Simulation summary

- orthorhombic WMn2Si (Cmmm): HSEsol calculated band gap 0.00 eV
- monoclinic Ti2Nb3N5(001) surface (C2/m), 9.7 Å thick film: DFT-HSE06 calculated band gap 0.00 eV
- monoclinic ordered AgAl0.75In0.25Se2 (C2): DFT-HSE06 calculated band gap 1.90 eV
- Cu2SbTe3 (Cc), (010) surface, 22.0 Å film: DFT-r2SCAN calculated band gap 0.00 eV
- orthorhombic uranium(VI) oxide (UO3) (P2_12_12_1), (100) facet, 13.0 Å thick film: DFT-PBEsol calculated band gap 1.72 eV [experimental value: bulk UO3 (phase not stated): band gap 2.3 eV]
- CaIn2SnBi2 (Pmc21), (110) surface, 8.6 Å film: optB88-vdW calculated band gap 0.00 eV
- beta-RbCrCl3(100) surface, 12.0 Å thick film: r²SCAN+rVV10 (remark: not the ground state) calculated band gap 0.90 eV
- trigonal magnesium iodide (MgI2) (P3m1), nanosheet, 2 layers thick: optB86b-vdW calculated band gap 3.61 eV
- orthorhombic ordered Ba0.5Sr0.5Al2S2Se2 (C222): DFT-HSE06 calculated band gap 4.41 eV
- trigonal BeTlSbCl6 (P3), nanosheet, 1L nanosheet: rVV10 calculated band gap 2.83 eV
- CaPtAl (Pnma): HSEsol calculated band gap 0.00 eV
- rhombohedral Ta5Nb2Co6(10-11) surface (R-3m), 12.6 Å thick film: DFT-PBEsol calculated band gap 0.00 eV